{"formula": "rhombohedral Hg₄RbP₃", "sg": "#166", "xc": "r2SCAN", "near-Fermi-level density of states (DOS, window half-width ≈ 0.2 eV) [states/eV per atom]": 0.120}
{"formula": "trigonal Sb₂Ga₂NAs₃", "sg": "#156", "xc": "r2SCAN", "near-Fermi-level density of states (DOS, window half-width ≈ 0.2 eV) [states/eV per atom]": 0.204}